First-principles data

ωB97X-D3(BJ) gives gaseous InCl2(NiPr2)⁻ (doublet, anion of: dichloro(diisopropylamido)indium) a In-Cl distance (center to ligand) of 2.461 Å, a In-N distance of 2.095 Å, a Cl-In-Cl angle of 108 degrees, a smallest Cl-In-N angle of 102 degrees and a largest Cl-In-N angle of 107 degrees.
ωB97X-D3(BJ) gives gaseous InCl2(OH2)⁻ (singlet, anion of: aquadichloroindium) a In-Cl distance (center to ligand) of 2.598 Å, a In-O distance of 2.836 Å, a Cl-In-Cl angle of 96 degrees and a Cl-In-O angle of 71 degrees.
PBE0-D3(BJ) predicts that gaseous InCl3(NHMe2) has a In-Cl distance (centre to ligand) of 2.335 Å, a In-N distance (centre to ligand) of 2.271 Å, an intrinsic atomic orbital charge on the central In of 0.96 e and a Bader charge on the central In of 1.66 e.
ωB97X-D3(BJ) gives gaseous InCl2(NHtBu) (name: (tert-butylamido)dichloroindium) a In-Cl distance (center to ligand) of 2.302 Å, a In-N distance of 1.990 Å, a Cl-In-Cl angle of 114 degrees, a smallest Cl-In-N angle of 119 degrees and a largest Cl-In-N angle of 127 degrees.